Relaxed structures from a DFT study of the etch step (*NH)2(*O)Si(OH) + HF(g) + HF(g) → (*NH)2SiF(OH) + *OH + HF(g) (HF breaking the Si-O back bond, with a second HF as the proton's relay) on amorphous Si2N2O with 1.7 NH2, 3.4 OH and 3.4 NH per nm²

They can include metastable forms, forms that only their symmetry keeps from distorting, and reference structures, such as a clean host or a free molecule. Many lattices were held, and may come from another functional. Learned potentials proposed many of the starting structures, and made any amorphous part.

A slab (1 F, 25 H, 38 N, 18 O and 35 Si atoms), relaxed in r2SCAN+rVV10 with the first 43 atoms held:
117
Lattice="10.922 0 0 0.0679 10.7905 0 0 0 27.5" pbc="T T F"
H 0.708 9.594 6
H 10.115 7.177 6.79
N 0.896 10.101 6.853
H 7.608 5.787 6.981
H 4.85 7.588 7.139
H 3.106 3.447 7.18
H 0.412 4.178 7.15
H 6.426 8.573 7.28
H 3.903 5.499 7.486
H 7.761 3.693 7.649
O 9.733 1.228 7.785
H 4.053 0.94 7.923
N 7.094 8.241 7.956
Si 10.594 10.637 7.956
N 2.712 3.195 8.079
Si 4.576 6.609 8.206
Si 7.427 6.565 8.23
Si 10.137 7.73 8.165
N 9.49 9.339 8.226
N 7.232 0.273 8.261
Si 1.631 9.395 8.302
H 3.095 9.39 8.338
N 7.762 3.068 8.436
Si 1.142 3.917 8.402
H 6.286 0.528 8.525
Si 8.35 1.5 8.583
N 0.922 7.84 8.628
Si 3.59 1.934 8.909
Si 7.85 9.495 8.861
N 6.018 6.035 9.082
N 8.939 6.819 9.06
N 0.775 10.541 9.269
N 3.588 7.161 9.469
O 0.424 2.97 9.571
N 1.164 5.246 9.554
Si 1.85 6.815 9.665
O 4.874 2.335 9.835
O 2.588 1.441 10.069
Si 8.107 3.356 10.133
N 8.503 1.684 10.304
N 9.365 4.446 10.44
Si 9.002 6.091 10.548
Si 0.161 4.258 10.594
Si 1.461 0.438 10.61
N 7.656 9.662 10.616
Si 6.161 5.458 10.72
N 6.689 3.825 10.953
Si 3.836 7.168 11.192
Si 7.771 0.54 11.256
Si 5.572 2.556 11.286
O 10.332 6.612 11.294
N 2.101 7.245 11.349
O 2.448 10.027 11.278
N 7.514 6.318 11.37
O 4.801 5.887 11.487
N 0.452 1.038 11.902
N 6.271 1.102 11.961
O 4.39 8.377 12.143
Si 1.802 8.765 12.062
N 0.135 9.099 12.094
O 4.591 3.304 12.288
N 0.385 4.021 12.342
Si 7.955 9.231 12.33
N 8.81 10.739 12.536
Si 10.399 7.639 12.56
Si 10.474 10.613 12.691
Si 0.835 2.427 12.879
Si 7.958 6.433 13.013
N 8.803 7.924 12.969
N 2.44 2.307 13.368
N 6.636 9.379 13.439
Si 5.917 0.221 13.465
Si 3.699 3.447 13.611
Si 10.673 5.059 13.712
N 8.919 5.171 13.73
N 0.317 6.719 13.718
N 2.317 8.642 13.717
Si 3.984 8.999 13.657
O 3.439 5.011 13.823
N 4.301 10.709 13.794
O 10.883 2.129 14.26
N 6.834 6.497 14.276
O 10.73 10.453 14.324
Si 3.242 1.197 14.445
H 3.008 5.392 14.624
O 6.597 1.073 14.692
Si 1.385 7.618 14.73
Si 6.444 8.142 14.705
N 4.349 2.484 14.899
O 6.701 3.79 14.871
N 4.748 8.177 14.945
Si 7.662 5.096 14.981
H 4.394 7.229 15.049
Si 0.332 0.874 15.24
N 0.329 4.523 15.237
Si 5.985 2.418 15.391
N 2.011 0.688 15.522
H 0.072 3.572 15.465
H 10.88 9.129 15.464
N 2.208 6.468 15.746
O 0.536 8.458 15.871
O 7.33 8.58 16.01
H 2.299 10.773 16.218
H 2.807 6.928 16.429
Si 1.077 5.38 16.488
N 8.131 5.288 16.597
H 7.564 7.84 16.584
H 9.537 0.88 16.651
O 10.496 0.964 16.666
H 9.046 5.657 16.84
N 6.315 2.251 17.061
H 7.892 4.527 17.222
H 10.94 7.142 17.216
H 6.348 1.305 17.417
F 1.845 4.348 17.412
O 0.062 6.202 17.469
H 5.809 2.835 17.712

A slab (1 F, 25 H, 38 N, 18 O and 35 Si atoms), relaxed in r2SCAN+rVV10 with the first 43 atoms held:
117
Lattice="10.922 0 0 0.0679 10.7905 0 0 0 27.5" pbc="T T F"
H 0.708 9.594 6
H 10.115 7.177 6.79
N 0.896 10.101 6.853
H 7.609 5.787 6.981
H 4.85 7.588 7.139
H 3.106 3.447 7.18
H 0.412 4.178 7.151
H 6.426 8.573 7.28
H 3.903 5.499 7.486
H 7.761 3.693 7.649
O 9.733 1.228 7.785
H 4.053 0.94 7.923
N 7.094 8.241 7.956
Si 10.594 10.637 7.956
N 2.712 3.195 8.079
Si 4.576 6.609 8.206
Si 7.427 6.565 8.23
Si 10.137 7.73 8.165
N 9.49 9.339 8.226
N 7.232 0.273 8.261
Si 1.631 9.395 8.302
H 3.095 9.39 8.338
N 7.762 3.069 8.437
Si 1.142 3.917 8.402
H 6.286 0.528 8.525
Si 8.35 1.501 8.583
N 0.922 7.84 8.628
Si 3.59 1.934 8.909
Si 7.85 9.495 8.861
N 6.018 6.035 9.082
N 8.939 6.819 9.06
N 0.775 10.541 9.269
N 3.588 7.161 9.469
O 0.424 2.97 9.571
N 1.164 5.246 9.554
Si 1.85 6.815 9.665
O 4.874 2.335 9.835
O 2.588 1.441 10.069
Si 8.107 3.356 10.133
N 8.503 1.684 10.305
N 9.365 4.446 10.44
Si 9.002 6.091 10.548
Si 0.161 4.258 10.594
Si 1.457 0.439 10.613
N 7.654 9.65 10.613
Si 6.161 5.462 10.725
N 6.688 3.826 10.951
Si 7.771 0.527 11.247
Si 3.831 7.2 11.184
Si 5.59 2.539 11.274
O 10.328 6.621 11.293
N 2.103 7.261 11.347
O 2.439 10.031 11.289
N 7.516 6.31 11.376
O 4.797 5.905 11.509
N 0.44 1.047 11.896
N 6.27 1.084 11.947
Si 1.793 8.773 12.088
N 0.125 9.107 12.1
O 4.385 8.386 12.155
O 4.626 3.29 12.294
N 0.399 4.033 12.334
Si 7.947 9.22 12.337
N 8.797 10.731 12.533
Si 10.402 7.64 12.568
Si 10.462 10.622 12.689
Si 0.82 2.438 12.873
Si 7.971 6.417 13.022
N 8.8 7.915 12.98
N 2.433 2.303 13.357
N 6.622 9.361 13.441
Si 5.91 0.207 13.456
Si 3.695 3.411 13.581
H 4.064 5.569 13.607
Si 10.721 5.079 13.732
N 0.343 6.729 13.706
N 2.301 8.651 13.738
Si 3.963 9.005 13.674
N 8.947 5.165 13.75
N 4.29 10.721 13.774
O 3.358 4.962 13.869
O 10.88 2.162 14.258
N 6.817 6.458 14.261
O 10.695 10.498 14.319
Si 3.225 1.183 14.439
O 6.581 1.084 14.669
Si 6.434 8.112 14.715
Si 1.346 7.637 14.792
N 4.327 2.492 14.913
O 6.703 3.796 14.956
Si 7.692 5.089 14.994
N 4.754 8.216 14.954
Si 0.312 0.903 15.242
N 0.423 4.56 15.239
Si 5.976 2.404 15.415
H 4.251 7.443 15.385
H 10.794 9.156 15.408
N 1.993 0.695 15.513
H 0.09 3.641 15.504
O 0.441 8.502 15.844
N 2.223 6.637 15.878
O 7.332 8.507 16.018
H 3.207 3.545 16.208
H 2.266 10.781 16.215
Si 1.569 5.13 16.373
H 7.75 7.758 16.465
N 8.268 5.367 16.566
H 9.539 0.893 16.689
O 10.494 1.013 16.671
H 9.252 5.583 16.684
H 2.411 7.186 16.716
O 2.647 4.021 16.846
N 6.26 2.175 17.076
H 7.955 4.767 17.317
H 6.261 1.223 17.417
H 5.808 2.778 17.748
F 0.782 5.398 17.743

A slab (2 F, 26 H, 38 N, 18 O and 35 Si atoms), relaxed in r2SCAN+rVV10 with the first 43 atoms held:
119
Lattice="10.922 0 0 0.0679 10.7905 0 0 0 27.5" pbc="T T F"
H 0.708 9.594 6
H 10.115 7.177 6.79
N 0.896 10.101 6.853
H 7.609 5.787 6.981
H 4.85 7.588 7.139
H 3.106 3.447 7.18
H 0.412 4.178 7.151
H 6.426 8.573 7.28
H 3.903 5.499 7.486
H 7.761 3.693 7.649
O 9.733 1.228 7.785
H 4.053 0.94 7.923
N 7.094 8.241 7.956
Si 10.594 10.637 7.956
N 2.712 3.195 8.079
Si 4.576 6.609 8.206
Si 7.427 6.565 8.23
Si 10.137 7.73 8.165
N 9.49 9.339 8.226
N 7.232 0.273 8.261
Si 1.631 9.395 8.302
H 3.095 9.39 8.338
N 7.762 3.069 8.437
Si 1.142 3.917 8.402
H 6.286 0.528 8.525
Si 8.35 1.501 8.583
N 0.922 7.84 8.628
Si 3.59 1.934 8.909
Si 7.85 9.495 8.861
N 6.018 6.035 9.082
N 8.939 6.819 9.06
N 0.775 10.541 9.269
N 3.588 7.161 9.469
O 0.424 2.97 9.571
N 1.164 5.246 9.554
Si 1.85 6.815 9.665
O 4.874 2.335 9.835
O 2.588 1.441 10.069
Si 8.107 3.356 10.133
N 8.503 1.684 10.305
N 9.365 4.446 10.44
Si 9.002 6.091 10.548
Si 0.161 4.258 10.594
Si 1.455 0.442 10.608
N 7.652 9.656 10.614
Si 6.16 5.464 10.727
N 6.688 3.828 10.954
Si 3.833 7.18 11.191
Si 7.765 0.537 11.254
Si 5.569 2.564 11.286
O 10.333 6.604 11.297
N 2.101 7.256 11.348
O 2.445 10.034 11.27
N 7.524 6.307 11.38
O 4.796 5.894 11.498
N 0.427 1.041 11.885
N 6.261 1.103 11.955
Si 1.796 8.78 12.064
N 0.125 9.104 12.068
O 4.385 8.375 12.154
O 4.596 3.364 12.29
N 0.404 4.02 12.33
Si 7.957 9.216 12.327
N 8.796 10.731 12.537
Si 10.414 7.64 12.557
Si 10.464 10.613 12.681
Si 0.82 2.415 12.874
Si 7.988 6.411 13.021
N 8.813 7.912 12.977
N 2.442 2.24 13.321
N 6.633 9.349 13.431
Si 5.913 0.199 13.452
Si 3.673 3.382 13.586
Si 10.73 5.072 13.719
N 0.355 6.74 13.709
N 2.294 8.687 13.718
Si 3.967 8.997 13.665
N 4.297 10.704 13.747
N 8.965 5.168 13.788
O 3.163 4.841 14.064
N 6.804 6.445 14.226
O 10.893 2.143 14.271
O 10.733 10.462 14.304
Si 3.237 1.147 14.421
O 6.59 1.049 14.672
Si 6.416 8.086 14.669
Si 1.36 7.686 14.776
N 4.346 2.455 14.888
O 6.741 3.75 14.902
Si 7.655 5.086 14.984
N 4.764 8.245 14.965
Si 0.314 0.87 15.249
N 0.612 4.564 15.162
Si 5.996 2.377 15.414
Si 2.244 5.039 15.422
H 4.242 7.506 15.433
N 2.009 0.711 15.526
H 0.356 3.653 15.517
H 10.786 9.113 15.519
N 2.346 6.692 15.778
O 0.481 8.473 15.904
O 7.38 8.399 15.989
H 2.226 0.065 16.279
H 3.294 3.335 16.356
H 7.78 7.583 16.36
N 8.204 5.509 16.548
H 7.858 9.68 16.607
O 10.5 0.932 16.671
O 2.921 4.19 16.667
H 9.2 5.433 16.718
H 9.614 0.535 16.771
H 2.184 6.92 16.755
N 6.174 2.126 17.069
H 4.334 4.823 17.111
F 8.179 10.491 17.055
F 5.238 5.108 17.272
H 7.677 5.165 17.342
H 6.726 1.344 17.393
H 6.073 2.863 17.748

A slab (24 H, 38 N, 18 O and 35 Si atoms), relaxed in r2SCAN+rVV10 with the first 43 atoms held:
115
Lattice="10.922 0 0 0.0679 10.7905 0 0 0 27.5" pbc="T T F"
H 0.708 9.594 6
H 10.115 7.177 6.79
N 0.896 10.101 6.853
H 7.609 5.787 6.981
H 4.85 7.588 7.139
H 3.106 3.447 7.18
H 0.412 4.178 7.151
H 6.426 8.573 7.28
H 3.903 5.499 7.486
H 7.761 3.693 7.649
O 9.733 1.228 7.785
H 4.053 0.94 7.923
N 7.094 8.241 7.956
Si 10.594 10.637 7.956
N 2.712 3.195 8.079
Si 4.576 6.609 8.206
Si 7.427 6.565 8.23
Si 10.137 7.73 8.165
N 9.49 9.339 8.226
N 7.232 0.273 8.261
Si 1.631 9.395 8.302
H 3.095 9.39 8.338
N 7.762 3.069 8.437
Si 1.142 3.917 8.402
H 6.286 0.528 8.525
Si 8.35 1.501 8.583
N 0.922 7.84 8.628
Si 3.59 1.934 8.909
Si 7.85 9.495 8.861
N 6.018 6.035 9.082
N 8.939 6.819 9.06
N 0.775 10.541 9.269
N 3.588 7.161 9.469
O 0.424 2.97 9.571
N 1.164 5.246 9.554
Si 1.85 6.815 9.665
O 4.874 2.335 9.835
O 2.588 1.441 10.069
Si 8.107 3.356 10.133
N 8.503 1.684 10.305
N 9.365 4.446 10.44
Si 9.002 6.091 10.548
Si 0.161 4.258 10.594
Si 1.458 0.439 10.607
N 7.652 9.655 10.613
Si 6.161 5.464 10.728
N 6.687 3.827 10.954
Si 3.834 7.177 11.189
Si 7.765 0.534 11.251
Si 5.568 2.563 11.29
O 10.338 6.605 11.29
N 2.103 7.256 11.348
O 2.452 10.035 11.27
N 7.521 6.309 11.385
O 4.794 5.888 11.498
N 0.434 1.041 11.885
N 6.263 1.102 11.958
O 4.392 8.374 12.142
Si 1.805 8.78 12.066
N 0.134 9.107 12.069
O 4.606 3.359 12.31
N 0.42 4.018 12.323
Si 7.957 9.213 12.328
Si 10.421 7.641 12.549
N 8.799 10.731 12.532
Si 10.465 10.613 12.676
Si 0.834 2.416 12.868
Si 7.994 6.415 13.027
N 8.822 7.913 12.97
N 2.452 2.231 13.331
N 6.637 9.343 13.432
Si 5.926 0.189 13.452
Si 3.681 3.374 13.608
Si 10.743 5.073 13.705
N 8.978 5.152 13.75
N 0.36 6.742 13.7
N 2.308 8.681 13.717
Si 3.985 8.98 13.661
N 4.313 10.69 13.76
O 3.173 4.823 14.104
O 10.904 2.147 14.265
N 6.864 6.454 14.285
O 10.721 10.467 14.304
Si 3.244 1.13 14.421
O 6.617 1.047 14.671
Si 6.445 8.102 14.717
Si 1.371 7.674 14.773
N 4.36 2.429 14.899
O 6.728 3.774 14.96
Si 7.717 5.069 14.988
N 4.773 8.215 14.952
Si 0.33 0.872 15.229
N 0.598 4.575 15.155
Si 6.009 2.371 15.401
H 4.243 7.469 15.401
N 2.013 0.67 15.518
H 0.332 3.676 15.527
Si 2.24 5.013 15.464
H 10.78 9.098 15.504
N 2.344 6.68 15.781
O 0.49 8.476 15.893
O 7.341 8.51 16.024
H 2.281 10.736 16.201
H 3.333 3.373 16.428
H 7.788 7.764 16.447
N 8.34 5.32 16.551
H 9.33 5.528 16.613
H 9.544 0.898 16.656
O 10.505 0.96 16.66
O 2.812 4.144 16.712
H 2.198 6.919 16.757
N 6.306 2.141 17.063
H 8.059 4.711 17.307
H 6.275 1.189 17.404
H 5.921 2.773 17.751

A slab (2 F, 26 H, 38 N, 18 O and 35 Si atoms), relaxed in r2SCAN+rVV10 with the first 43 atoms held:
119
Lattice="10.922 0 0 0.0679 10.7905 0 0 0 27.5" pbc="T T F"
H 0.708 9.594 6
H 10.115 7.177 6.79
N 0.896 10.101 6.853
H 7.609 5.787 6.981
H 4.85 7.588 7.139
H 3.106 3.447 7.18
H 0.412 4.178 7.151
H 6.426 8.573 7.28
H 3.903 5.499 7.486
H 7.761 3.693 7.649
O 9.733 1.228 7.785
H 4.053 0.94 7.923
N 7.094 8.241 7.956
Si 10.594 10.637 7.956
N 2.712 3.195 8.079
Si 4.576 6.609 8.206
Si 7.427 6.565 8.23
Si 10.137 7.73 8.165
N 9.49 9.339 8.226
N 7.232 0.273 8.261
Si 1.631 9.395 8.302
H 3.095 9.39 8.338
N 7.762 3.069 8.437
Si 1.142 3.917 8.402
H 6.286 0.528 8.525
Si 8.35 1.501 8.583
N 0.922 7.84 8.628
Si 3.59 1.934 8.909
Si 7.85 9.495 8.861
N 6.018 6.035 9.082
N 8.939 6.819 9.06
N 0.775 10.541 9.269
N 3.588 7.161 9.469
O 0.424 2.97 9.571
N 1.164 5.246 9.554
Si 1.85 6.815 9.665
O 4.874 2.335 9.835
O 2.588 1.441 10.069
Si 8.107 3.356 10.133
N 8.503 1.684 10.305
N 9.365 4.446 10.44
Si 9.002 6.091 10.548
Si 0.161 4.258 10.594
Si 1.458 0.439 10.608
N 7.65 9.656 10.61
Si 6.163 5.466 10.73
N 6.685 3.827 10.956
Si 7.765 0.535 11.249
Si 3.834 7.172 11.185
Si 5.559 2.57 11.295
O 10.343 6.603 11.285
N 2.103 7.256 11.347
O 2.457 10.036 11.266
N 7.522 6.312 11.389
O 4.793 5.885 11.498
N 0.436 1.039 11.89
N 6.262 1.104 11.962
O 4.395 8.372 12.13
Si 1.81 8.784 12.064
N 0.14 9.112 12.067
O 4.596 3.371 12.316
N 0.432 4.015 12.321
Si 7.967 9.208 12.319
Si 10.435 7.641 12.542
N 8.798 10.73 12.528
Si 10.464 10.612 12.682
Si 0.842 2.413 12.871
Si 8.01 6.425 13.029
N 8.839 7.916 12.962
N 2.461 2.224 13.331
Si 5.933 0.151 13.433
N 6.647 9.317 13.422
Si 3.674 3.376 13.626
Si 10.757 5.078 13.698
N 9 5.153 13.727
N 0.37 6.746 13.698
N 2.31 8.68 13.713
Si 3.988 8.954 13.654
N 4.327 10.663 13.747
O 3.178 4.801 14.18
O 10.928 2.138 14.277
N 6.901 6.459 14.308
O 10.701 10.465 14.312
Si 3.26 1.106 14.395
O 6.647 0.999 14.667
O 6.772 3.747 14.736
Si 6.445 8.1 14.732
Si 1.377 7.673 14.774
N 4.396 2.388 14.86
N 4.767 8.177 14.934
Si 7.748 5.055 14.955
Si 0.353 0.85 15.223
Si 6.039 2.394 15.198
N 0.575 4.575 15.157
H 4.253 7.431 15.4
N 2.041 0.603 15.48
H 0.304 3.669 15.51
Si 2.206 5.003 15.522
H 10.732 9.049 15.55
N 2.343 6.682 15.787
O 0.517 8.491 15.903
O 7.321 8.608 16.014
H 2.287 10.555 16.026
N 8.351 4.985 16.547
O 10.483 0.951 16.637
H 9.318 5.279 16.643
O 2.596 4.108 16.799
H 2.194 6.934 16.759
H 7.152 8.067 16.796
N 6.406 2.399 16.978
H 7.384 2.68 17.113
H 3.503 4.179 17.179
H 7.775 5.445 17.246
F 5.956 6.453 17.347
H 0.102 1.152 17.404
H 6.256 1.506 17.441
H 5.804 3.183 17.429
H 5.512 5.566 17.554
F 5.011 4.353 17.765

A slab (24 H, 38 N, 18 O and 35 Si atoms), relaxed in r2SCAN+rVV10 with the first 43 atoms held:
115
Lattice="10.922 0 0 0.0679 10.7905 0 0 0 27.5" pbc="T T F"
H 0.708 9.594 6
H 10.115 7.177 6.79
N 0.896 10.101 6.853
H 7.609 5.787 6.981
H 4.85 7.588 7.139
H 3.106 3.447 7.18
H 0.412 4.178 7.151
H 6.426 8.573 7.28
H 3.903 5.499 7.486
H 7.761 3.693 7.649
O 9.733 1.228 7.785
H 4.053 0.94 7.923
N 7.094 8.241 7.956
Si 10.594 10.637 7.956
N 2.712 3.195 8.079
Si 4.576 6.609 8.206
Si 7.427 6.565 8.23
Si 10.137 7.73 8.165
N 9.49 9.339 8.226
N 7.232 0.273 8.261
Si 1.631 9.395 8.302
H 3.095 9.39 8.338
N 7.762 3.069 8.437
Si 1.142 3.917 8.402
H 6.286 0.528 8.525
Si 8.35 1.501 8.583
N 0.922 7.84 8.628
Si 3.59 1.934 8.909
Si 7.85 9.495 8.861
N 6.018 6.035 9.082
N 8.939 6.819 9.06
N 0.775 10.541 9.269
N 3.588 7.161 9.469
O 0.424 2.97 9.571
N 1.164 5.246 9.554
Si 1.85 6.815 9.665
O 4.874 2.335 9.835
O 2.588 1.441 10.069
Si 8.107 3.356 10.133
N 8.503 1.684 10.305
N 9.365 4.446 10.44
Si 9.002 6.091 10.548
Si 0.161 4.258 10.594
Si 1.457 0.439 10.608
N 7.651 9.655 10.613
Si 6.162 5.465 10.728
N 6.687 3.828 10.954
Si 3.834 7.175 11.187
Si 7.765 0.535 11.251
Si 5.569 2.564 11.289
O 10.338 6.605 11.292
N 2.103 7.255 11.348
O 2.452 10.035 11.271
N 7.521 6.311 11.384
O 4.794 5.887 11.498
N 0.431 1.039 11.888
N 6.266 1.105 11.96
O 4.394 8.372 12.138
Si 1.806 8.78 12.067
N 0.135 9.109 12.073
O 4.602 3.362 12.301
N 0.416 4.017 12.325
Si 7.957 9.215 12.328
Si 10.421 7.643 12.55
N 8.798 10.731 12.531
Si 10.462 10.612 12.681
Si 0.832 2.414 12.868
Si 7.994 6.421 13.026
N 8.823 7.917 12.969
N 2.452 2.232 13.321
N 6.638 9.341 13.433
Si 5.931 0.188 13.455
Si 3.678 3.377 13.598
Si 10.735 5.077 13.704
N 8.974 5.157 13.745
N 0.357 6.745 13.705
N 2.312 8.677 13.718
Si 3.99 8.979 13.655
N 4.316 10.687 13.745
O 3.165 4.822 14.098
O 10.918 2.139 14.275
N 6.863 6.456 14.281
O 10.708 10.46 14.312
Si 3.25 1.127 14.401
O 6.609 1.042 14.68
Si 6.445 8.102 14.718
Si 1.376 7.671 14.774
N 4.351 2.431 14.891
O 6.707 3.76 14.862
N 4.77 8.214 14.949
Si 7.695 5.049 14.964
Si 0.339 0.855 15.226
N 0.586 4.574 15.154
Si 6.003 2.377 15.384
H 4.243 7.461 15.391
N 2.029 0.635 15.494
H 0.32 3.665 15.503
Si 2.229 5.002 15.457
H 10.769 9.078 15.542
N 2.343 6.667 15.782
O 0.518 8.483 15.909
O 7.338 8.511 16.024
H 2.291 10.607 16.066
H 3.354 3.365 16.373
H 7.739 7.763 16.484
O 10.463 0.935 16.634
N 8.251 5.223 16.561
O 2.795 4.1 16.689
H 9.22 5.491 16.688
H 2.191 6.906 16.757
N 6.272 2.231 17.057
H 7.993 4.501 17.222
H 0.066 1.129 17.414
H 6.512 1.323 17.427
H 5.74 2.77 17.724

A slab (2 F, 26 H, 38 N, 18 O and 35 Si atoms), relaxed in r2SCAN+rVV10 with the first 43 atoms held:
119
Lattice="10.922 0 0 0.0679 10.7905 0 0 0 27.5" pbc="T T F"
H 0.708 9.594 6
H 10.115 7.177 6.79
N 0.896 10.101 6.853
H 7.609 5.787 6.981
H 4.85 7.588 7.139
H 3.106 3.447 7.18
H 0.412 4.178 7.151
H 6.426 8.573 7.28
H 3.903 5.499 7.486
H 7.761 3.693 7.649
O 9.733 1.228 7.785
H 4.053 0.94 7.923
N 7.094 8.241 7.956
Si 10.594 10.637 7.956
N 2.712 3.195 8.079
Si 4.576 6.609 8.206
Si 7.427 6.565 8.23
Si 10.137 7.73 8.165
N 9.49 9.339 8.226
N 7.232 0.273 8.261
Si 1.631 9.395 8.302
H 3.095 9.39 8.338
N 7.762 3.069 8.437
Si 1.142 3.917 8.402
H 6.286 0.528 8.525
Si 8.35 1.501 8.583
N 0.922 7.84 8.628
Si 3.59 1.934 8.909
Si 7.85 9.495 8.861
N 6.018 6.035 9.082
N 8.939 6.819 9.06
N 0.775 10.541 9.269
N 3.588 7.161 9.469
O 0.424 2.97 9.571
N 1.164 5.246 9.554
Si 1.85 6.815 9.665
O 4.874 2.335 9.835
O 2.588 1.441 10.069
Si 8.107 3.356 10.133
N 8.503 1.684 10.305
N 9.365 4.446 10.44
Si 9.002 6.091 10.548
Si 0.161 4.258 10.594
Si 1.46 0.44 10.605
N 7.648 9.66 10.612
Si 6.162 5.466 10.73
N 6.686 3.829 10.959
Si 3.833 7.177 11.187
Si 7.757 0.543 11.256
Si 5.553 2.572 11.301
O 10.341 6.6 11.287
N 2.101 7.255 11.346
O 2.459 10.037 11.261
N 7.523 6.318 11.39
O 4.799 5.895 11.502
N 0.433 1.042 11.879
N 6.259 1.11 11.978
N 0.138 9.11 12.046
O 4.384 8.379 12.134
Si 1.811 8.786 12.058
O 4.577 3.379 12.298
N 0.433 4.01 12.322
Si 7.962 9.218 12.322
Si 10.438 7.644 12.536
N 8.798 10.735 12.53
Si 10.466 10.612 12.664
Si 0.847 2.404 12.871
Si 8.02 6.446 13.021
N 8.844 7.929 12.969
N 2.459 2.213 13.338
N 6.642 9.318 13.422
Si 5.924 0.164 13.463
Si 3.685 3.359 13.63
Si 10.77 5.072 13.688
N 8.999 5.151 13.715
N 0.364 6.74 13.691
N 2.298 8.684 13.711
Si 3.977 8.959 13.662
N 4.315 10.659 13.77
O 3.17 4.794 14.162
O 10.914 2.133 14.271
N 6.904 6.446 14.308
O 10.729 10.454 14.285
Si 3.258 1.114 14.431
O 6.634 0.967 14.71
O 6.776 3.667 14.694
Si 6.442 8.111 14.729
Si 7.677 4.983 14.83
Si 1.363 7.681 14.769
N 4.404 2.382 14.855
N 4.764 8.151 14.924
Si 0.342 0.844 15.226
N 0.572 4.571 15.168
Si 6.036 2.345 15.34
H 0.373 3.617 15.441
H 4.243 7.395 15.366
N 2.02 0.654 15.52
Si 2.215 5.017 15.504
H 10.721 9.057 15.509
N 2.332 6.693 15.772
O 0.466 8.468 15.887
O 7.326 8.582 16.008
H 2.294 10.769 16.249
N 8.305 4.942 16.53
H 9.559 0.655 16.63
O 10.486 0.916 16.644
H 9.316 5.1 16.561
H 2.201 6.942 16.748
O 2.659 4.157 16.796
H 7.184 8.008 16.788
H 8.088 4.02 16.938
N 6.464 2.355 16.998
H 3.58 4.316 17.064
F 5.256 5.001 17.067
H 7.785 5.683 17.129
H 5.872 5.777 17.429
H 6.496 1.455 17.46
H 5.958 3.023 17.57
F 6.785 6.579 17.733

A slab (2 F, 26 H, 38 N, 18 O and 35 Si atoms), relaxed in r2SCAN+rVV10 with the first 43 atoms held:
119
Lattice="10.922 0 0 0.0679 10.7905 0 0 0 27.5" pbc="T T F"
H 0.708 9.594 6
H 10.115 7.177 6.79
N 0.896 10.101 6.853
H 7.609 5.787 6.981
H 4.85 7.588 7.139
H 3.106 3.447 7.18
H 0.412 4.178 7.151
H 6.426 8.573 7.28
H 3.903 5.499 7.486
H 7.761 3.693 7.649
O 9.733 1.228 7.785
H 4.053 0.94 7.923
N 7.094 8.241 7.956
Si 10.594 10.637 7.956
N 2.712 3.195 8.079
Si 4.576 6.609 8.206
Si 7.427 6.565 8.23
Si 10.137 7.73 8.165
N 9.49 9.339 8.226
N 7.232 0.273 8.261
Si 1.631 9.395 8.302
H 3.095 9.39 8.338
N 7.762 3.069 8.437
Si 1.142 3.917 8.402
H 6.286 0.528 8.525
Si 8.35 1.501 8.583
N 0.922 7.84 8.628
Si 3.59 1.934 8.909
Si 7.85 9.495 8.861
N 6.018 6.035 9.082
N 8.939 6.819 9.06
N 0.775 10.541 9.269
N 3.588 7.161 9.469
O 0.424 2.97 9.571
N 1.164 5.246 9.554
Si 1.85 6.815 9.665
O 4.874 2.335 9.835
O 2.588 1.441 10.069
Si 8.107 3.356 10.133
N 8.503 1.684 10.305
N 9.365 4.446 10.44
Si 9.002 6.091 10.548
Si 0.161 4.258 10.594
Si 1.459 0.438 10.61
N 7.659 9.646 10.607
Si 6.16 5.463 10.727
N 6.687 3.826 10.954
Si 7.77 0.526 11.24
Si 3.831 7.172 11.191
Si 5.571 2.56 11.285
O 10.335 6.603 11.295
N 2.102 7.252 11.349
O 2.452 10.029 11.268
N 7.52 6.304 11.391
O 4.79 5.879 11.496
N 0.44 1.039 11.89
N 6.254 1.084 11.916
Si 1.803 8.777 12.069
N 0.133 9.104 12.07
O 4.392 8.363 12.151
O 4.634 3.345 12.339
N 0.417 4.015 12.326
Si 7.964 9.209 12.319
N 8.802 10.726 12.523
Si 10.421 7.639 12.556
Si 10.469 10.612 12.683
Si 0.835 2.413 12.88
Si 7.992 6.411 13.034
N 8.819 7.908 12.974
N 2.46 2.236 13.338
Si 5.912 0.179 13.401
N 6.631 9.341 13.404
Si 3.685 3.375 13.622
Si 10.745 5.072 13.713
N 0.357 6.74 13.707
N 2.307 8.675 13.72
Si 3.981 8.976 13.667
N 4.308 10.691 13.746
N 8.972 5.145 13.766
O 3.186 4.822 14.12
O 10.91 2.139 14.275
N 6.859 6.461 14.302
O 10.723 10.461 14.304
Si 3.239 1.125 14.423
O 6.621 1.065 14.583
Si 6.458 8.13 14.719
Si 1.366 7.675 14.784
N 4.371 2.43 14.921
Si 7.725 5.113 15.015
N 4.785 8.236 14.966
O 6.857 3.728 15.079
N 0.6 4.569 15.158
Si 0.312 0.86 15.256
Si 6.025 2.351 15.364
H 4.265 7.493 15.432
N 2.013 0.667 15.515
H 0.369 3.646 15.498
Si 2.24 5.017 15.476
H 10.761 9.085 15.535
N 2.346 6.684 15.786
O 0.494 8.477 15.905
O 7.419 8.446 15.993
H 2.278 10.749 16.216
H 7.559 9.356 16.322
H 3.369 3.41 16.465
N 8.28 5.49 16.618
O 10.506 0.938 16.675
O 2.791 4.144 16.724
H 8.29 6.505 16.747
H 9.57 0.659 16.79
H 9.221 5.153 16.812
H 2.207 6.922 16.764
F 7.979 0.167 17.028
H 7.247 0.994 17.067
N 6.293 1.949 17.052
H 5.493 1.501 17.492
H 6.542 2.761 17.639
H 7.416 4.841 17.692
F 6.861 4.326 18.351
